Formula; Symmetry; Case; Method; Electron band mass [m₀]
LiHfRhSn; F-43m; -; PBEsol; 2.54
Ba2LaNbO6; C2/m; +1.5% shear strain between [010] and [100]; PBEsol; 0.77